Calculations on a surface O atom (bonded to Si, and to Si of the adsorbate; 0.4 Å below the adsorbate-free surface's top heavy atom) beside the adsorbed product of the step O-H* + SiPh(OMe)3 → O-Si(OMe)3* + C6H6 on α-cristobalite SiO2 (101) with silanol number α_OH = 4.9 nm⁻² (single silanols) (coverage 0.61 per nm²) with r2SCAN+rVV10 (remark: the product may have lower forms) yield a bond length O-Si of 1.61 Å and a bond length O-Si (to the adsorbate) of 1.61 Å.
With HSE06 at r2SCAN's lattice, we obtain for Hf on Si's site next to interstitial O in β-Si3N4 (space group P63/m) (charge -2, C1 but nearly Cs symmetry) a bond length O-Si (at the defect) of 1.621 Å.
With HSE06 at r2SCAN's lattice, we obtain for the Al-O pair (Al_Si–O_i) in elemental silicon (charge -1, C1 but nearly Cs symmetry) a bond length O-Si (at the defect, 64-site cell, one k-point) of 1.593 Å and a bond length Al-O (at the defect, 64-site cell, one k-point) of 1.700 Å.
Calculations on a surface O atom (bonded to Si, and to Hf of the adsorbate; level with the adsorbate-free surface's top heavy atom) beside the adsorbed product of the step O-H* + Hf(NMe2)4 → O-Hf(NMe2)3* + HNMe2 on 4H-SiC(0001), with one OH on each top Si atom (coverage 1.02 per nm²) with r2SCAN+rVV10 (remark: an idealized termination; the product may have lower forms) yield a bond length O-Si of 1.61 Å and a bond length O-Hf (to the adsorbate) of 2.04 Å.